First-principles data

Mg16TiAl12 (I-43m), H at an interstitial site / DFT-r2SCAN / Eb of one added H atom: -0.22 eV / V(host + one H atom) − V(host): 4.3 Å³ / ΔM_tot of the cell on adding one H atom: 0.02 μ_B
CoGaSn (F-43m), H at an interstitial site / DFT-r2SCAN / Eb of one added H atom: -0.42 eV / V(host + one H atom) − V(host): 4.8 Å³ / ΔM_tot of the cell on adding one H atom: 0.00 μ_B
fcc Ca, H at an interstitial site / revTPSS (remark: in a cell of 8 atoms) / Eb of one added H atom: 0.83 eV / V(host + one H atom) − V(host): 0.4 Å³
CdZn4Te4Se (Imm2), H at an interstitial site / r2SCAN+rVV10 / Eb of one added H atom: -1.95 eV / V(host + one H atom) − V(host): 13.8 Å³ / ΔM_tot of the cell on adding one H atom: 1 μ_B
Cu13Ge2 (P-1), H at an interstitial site / DFT-r2SCAN / Eb of one added H atom: -0.44 eV / V(host + one H atom) − V(host): 2.7 Å³ / ΔM_tot of the cell on adding one H atom: 0.00 μ_B
ScPd7Ge2 (I4/mmm), interstitial H / DFT-r2SCAN / Eb of one added H atom: -0.07 eV / V(host + one H atom) − V(host): 1.7 Å³ / ΔM_tot of the cell on adding one H atom: 0.00 μ_B
LiNi2Sn (Fm-3m), interstitial H / DFT-r2SCAN / Eb of one added H atom: -0.36 eV / V(host + one H atom) − V(host): 4.2 Å³ / ΔM_tot of the cell on adding one H atom: 0.00 μ_B
ζ′-Ag2Ga, H at an interstitial site / DFT-r2SCAN / Eb of one added H atom: -1.05 eV / V(host + one H atom) − V(host): 7.3 Å³ / ΔM_tot of the cell on adding one H atom: 0.00 μ_B
LaPd2Au4 (I4/mmm), H at an interstitial site / DFT-r2SCAN / Eb of one added H atom: -0.30 eV / V(host + one H atom) − V(host): 3.9 Å³ / ΔM_tot of the cell on adding one H atom: 0.00 μ_B
Mg2Pd (Fd-3m), H at an interstitial site / DFT-r2SCAN (remark: in a cell of 24 atoms) / Eb of one added H atom: 0.09 eV / V(host + one H atom) − V(host): 3.9 Å³
Mo3Pd13 (Amm2), H at an interstitial site / DFT-r2SCAN / Eb of one added H atom: -0.06 eV / V(host + one H atom) − V(host): 2.5 Å³ / ΔM_tot of the cell on adding one H atom: 0.00 μ_B
TbCd2Sn (P4/mmm), H at an interstitial site / r2SCAN+rVV10 (remark: 4f moments left out) / Eb of one added H atom: -0.17 eV / V(host + one H atom) − V(host): 2.2 Å³ / ΔM_tot of the cell on adding one H atom: 0.00 μ_B
La3InGe (Fmm2), H at an interstitial site / DFT-r2SCAN / Eb of one added H atom: 0.59 eV / V(host + one H atom) − V(host): 2.5 Å³ / ΔM_tot of the cell on adding one H atom: -0.01 μ_B
Y5Zr3N8 (R-3m), interstitial H / DFT (LDA) / Eb of one added H atom: -0.68 eV / V(host + one H atom) − V(host): 3.1 Å³ / ΔM_tot of the cell on adding one H atom: 0.00 μ_B
Sc4SeS3 (Cmmm), H at an interstitial site / DFT-r2SCAN / Eb of one added H atom: -0.59 eV / V(host + one H atom) − V(host): 4.8 Å³ / ΔM_tot of the cell on adding one H atom: 0.00 μ_B
Mg5Ga2 (Ibam), interstitial H / DFT-r2SCAN (remark: in a cell of 14 atoms) / Eb of one added H atom: -0.36 eV / V(host + one H atom) − V(host): 4.0 Å³